At the r2SCAN level, Pd9CuAl2 (P4/mmm) shows a partial DOS of Pd 4d states at EF per eV and Pd atom of 0.94, a partial DOS of Cu 3d states at EF per eV and Cu atom of 0.34 and a partial DOS of Al 3p states at EF per eV and Al atom of 0.16.

According to r2SCAN, LaPtAs (P63/mmc) has a partial DOS of La 5d states at EF per eV and La atom of 0.34, a partial DOS of La 4f states at EF per eV and La atom of 0.033, a partial DOS of Pt 5d states at EF per eV and Pt atom of 0.050, a partial DOS of As 4s states at EF per eV and As atom of 0.004 and a partial DOS of As 4p states at EF per eV and As atom of 0.085.

At the r2SCAN+U level, Sr3Fe2PdO9 (P-3m1) shows a partial DOS of Sr 4d states at EF per eV and Sr atom of 0.035, a partial DOS of Fe 3d states at EF per eV and Fe atom of 0.089, a partial DOS of Pd 4d states at EF per eV and Pd atom of 1.04 and a partial DOS of O 2p states at EF per eV and O atom of 0.33.

At the r2SCAN level, Y6Se5S (C2/m) shows a partial DOS of Y 4d states at EF per eV and Y atom of 0.50, a partial DOS of Se 4p states at EF per eV and Se atom of 0.047 and a partial DOS of S 3p states at EF per eV and S atom of 0.023.

According to r2SCAN+U, Fe13O14 (R-3) has a partial DOS of Fe 3d states at EF per eV and Fe atom of 0.85 and a partial DOS of O 2p states at EF per eV and O atom of 0.083.

At the r2SCAN level, La4CoAg (C2/c) shows a partial DOS of La 5d states at EF per eV and La atom of 0.93, a partial DOS of La 4f states at EF per eV and La atom of 0.091, a partial DOS of Co 3d states at EF per eV and Co atom of 0.48 and a partial DOS of Ag 4d states at EF per eV and Ag atom of 0.048.

According to r2SCAN, MnFeGe (P-3m1) has a partial DOS of Mn 3d states at EF per eV and Mn atom of 0.52, a partial DOS of Fe 3d states at EF per eV and Fe atom of 0.80, a partial DOS of Ge 4s states at EF per eV and Ge atom of 0.036 and a partial DOS of Ge 4p states at EF per eV and Ge atom of 0.21.

At the r2SCAN level, La2Cu3Zn5 (Ibam) shows a partial DOS of La 5d states at EF per eV and La atom of 1.10, a partial DOS of La 4f states at EF per eV and La atom of 0.12, a partial DOS of Cu 3d states at EF per eV and Cu atom of 0.080 and a partial DOS of Zn 3d states at EF per eV and Zn atom of 0.010.

At the r2SCAN+rVV10 level, In3Se (R-3m) shows a partial DOS of In 5s states at EF per eV and In atom of 0.12, a partial DOS of In 5p states at EF per eV and In atom of 0.27 and a partial DOS of Se 4p states at EF per eV and Se atom of 0.17.

According to r2SCAN, In4Ga (P4/nbm) has a partial DOS of In 5s states at EF per eV and In atom of 0.13, a partial DOS of In 5p states at EF per eV and In atom of 0.37, a partial DOS of Ga 4s states at EF per eV and Ga atom of 0.081 and a partial DOS of Ga 4p states at EF per eV and Ga atom of 0.35.

At the r2SCAN level, Ba4Y2Cu7O15 (Cmmm) shows a partial DOS of Ba 5d states at EF per eV and Ba atom of 0.013, a partial DOS of Y 4d states at EF per eV and Y atom of 0.008, a partial DOS of Cu 3d states at EF per eV and Cu atom of 0.29 and a partial DOS of O 2p states at EF per eV and O atom of 0.16.

At the r2SCAN level, Pr3Rh4Pb13 (Pm-3n) shows a partial DOS of Pr 5d states at EF per eV and Pr atom of 0.40, a partial DOS of Rh 4d states at EF per eV and Rh atom of 0.40, a partial DOS of Pb 6s states at EF per eV and Pb atom of 0.062 and a partial DOS of Pb 6p states at EF per eV and Pb atom of 0.25.